DFT results

Formula & System & Method & Remark & ΔE_elec of INT2 (adduct) vs. separated reactants [kJ/mol] \\
\hline
aqueous Si(OSiH3)2Cl-OSiH3 + HF reaction (Si–O cleavage, SiO2 cluster model) & 3 further explicit waters, etchant at 1 mol/L, associative path & ωB97M-V/SMD//B3LYP-D4 & this method missed its lab check; a structure keeps a stray imaginary mode & -27.0 \\